Calculations on In3Mn2Y3 (P-62m) with GGA-PBEsol yield a theoretical density of 6.578 g cm⁻³, a mean nearest-neighbour distance of 2.870 Å and an average distance from the Mn site to its 9 nearest neighbors of 2.914 Å.

Calculations on C4H9N5 (C2/c) (-1.5% equibiaxial strain in (001)) with rVV10 yield an energy relative to the unstrained structure of 0.467 meV per atom and a mean in-plane normal stress in the tension-positive convention of -0.621 GPa.